Calculations on YCuSb$_{2}$ (P4/nmm) with r²SCAN+rVV10, from the optical spectrum yield a Drude plasma frequency of 5.02 eV. Calculations on ordered ScIn$_{0.75}$Al$_{0.25}$ (P4/mmm) (wavelength: 1064, thickness: 10) with r²SCAN, from the optical spectrum yield a Drude plasma frequency of 3.39 eV. With r²SCAN, from the optical spectrum, we obtain for Mo$_{12}$NiSi$_{3}$ (Fm$\bar{3}$) a Drude plasma frequency of 3.18 eV. Calculations on DyAl$_{2}$Ge$_{2}$ (P$\bar{3}$m1) with r²SCAN, from the optical spectrum yield a Drude plasma frequency of 4.85 eV. Calculations on CaGe (Cmcm) with r²SCAN, from the optical spectrum yield a Drude plasma frequency of 2.96 eV. With r²SCAN, from the optical spectrum, we obtain for Cs12Rb3Au4 (Im-3m) a Drude plasma frequency of 1.29 eV. Calculations on h-W$_{2}$N$_{3}$ with r²SCAN, from the optical spectrum yield a Drude plasma frequency of 3.72 eV. With r²SCAN, from the optical spectrum, we obtain for Sc$_{4}$GeTe$_{3}$ (P2/c) a Drude plasma frequency of 2.92 eV. With r²SCAN, from the optical spectrum, we obtain for NbCuGe (P4/nmm) a Drude plasma frequency of 2.54 eV. Calculations on Zr8C4N3 (C2/m) with r²SCAN+rVV10, from the optical spectrum yield a Drude plasma frequency of 3.59 eV. With r²SCAN, from the optical spectrum, we obtain for PrAgSb$_{2}$ (P4/nmm) a Drude plasma frequency of 4.51 eV. With r²SCAN, from the optical spectrum, we obtain for Ni$_{3}$Cu$_{13}$ (C2/m) a Drude plasma frequency of 5.92 eV. With r²SCAN, from the optical spectrum, we obtain for Cu$_{4}$Al (P2$_{1}$3) a Drude plasma frequency of 3.96 eV. With r²SCAN+rVV10, from the optical spectrum, we obtain for Sn$_{5}$SbTe$_{4}$ (I4/mmm) a Drude plasma frequency of 3.09 eV. Calculations on Er$_{3}$InN (Pm$\bar{3}$m) (wavelength: 555, thickness: 200) with PBEsol, from the optical spectrum yield a Drude plasma frequency of 3.34 eV. Calculations on Ta$_{11}$W$_{5}$ (Pm) with r²SCAN, from the optical spectrum yield a Drude plasma frequency of 7.13 eV. Calculations on A15 Nb$_{3}$Bi with r²SCAN, from the optical spectrum yield a Drude plasma frequency of 2.21 eV. Calculations on Mn6Zn2CN (P4/mmm) (wavelength: 633, thickness: 10) with r²SCAN, from the optical spectrum yield a Drude plasma frequency of 3.14 eV. Calculations on Nb$_{2}$Si (I4/mcm) with r²SCAN, from the optical spectrum yield a Drude plasma frequency of 3.41 eV. With r²SCAN+rVV10, from the optical spectrum, we obtain for Na3Cd11 (Immm) a Drude plasma frequency of 5.27 eV. With r²SCAN, from the optical spectrum, we obtain for holmium thallium nitride (Ho3TlN) (Pm-3m) a Drude plasma frequency of 3.30 eV. With r²SCAN+rVV10, from the optical spectrum, we obtain for Ta$_{7}$Mo (Cmmm) a Drude plasma frequency of 7.30 eV. Calculations on Zr2TaC3 (Immm) with r²SCAN, from the optical spectrum yield a Drude plasma frequency of 5.54 eV. Calculations on Li$_{2}$CuSn (F$\bar{4}$3m) with r²SCAN, from the optical spectrum yield a Drude plasma frequency of 6.81 eV. With r²SCAN, from the optical spectrum, we obtain for Ca$_{2}$Rh$_{3}$Si (R$\bar{3}$m) a Drude plasma frequency of 4.28 eV. With r²SCAN, from the optical spectrum, we obtain for NiZr2N2 (I4/mmm) a Drude plasma frequency of 4.79 eV. With r²SCAN, from the optical spectrum, we obtain for Co3Al2B2 (Cmmm) a Drude plasma frequency of 4.05 eV. Calculations on Dy$_{6}$Ni$_{2}$Si (Immm) with r²SCAN, from the optical spectrum yield a Drude plasma frequency of 2.08 eV. With r²SCAN, from the optical spectrum, we obtain for La$_{4}$Sn$_{2}$O (I4/mmm) a Drude plasma frequency of 2.18 eV. Calculations on MgAl$_{2}$Si$_{2}$ (P$\bar{3}$m1) with r²SCAN, from the optical spectrum yield a Drude plasma frequency of 1.99 eV. With r²SCAN, from the optical spectrum, we obtain for NbWSe$_{4}$ (Pmmn) a Drude plasma frequency of 2.00 eV. Calculations on ScTi$_{2}$N$_{2}$ (R$\bar{3}$m) with r²SCAN, from the optical spectrum yield a Drude plasma frequency of 3.18 eV.